First-principles data

Within r2SCAN meta-GGA, In₂B₂₅P₂₇ in I-4m2 (middle pair) is found to have a pair binding energy (negative = bound) of -0.815 eV.
Within HSE06 hybrid DFT, Os₃Ag₃K₃I₂Cl₁₆ in P1 (middle pair) (remark: doubtful: it includes the strain energy of another functional's geometry) is found to have a pair binding energy (negative = bound) of -0.072 eV.
Within HSE06 hybrid DFT, SnGa₈Fr₆ in Cm (far pair) (remark: doubtful: it includes the strain energy of another functional's geometry) is found to have a pair binding energy (negative = bound) of 0.093 eV.
Ir₁₀Pd₂Sc₃La₆Sb₉ in C222 (close pair) was studied in optPBE-vdW (remark: doubtful: it includes the strain energy of another functional's geometry), where its pair binding energy (negative = bound) equals -0.064 eV.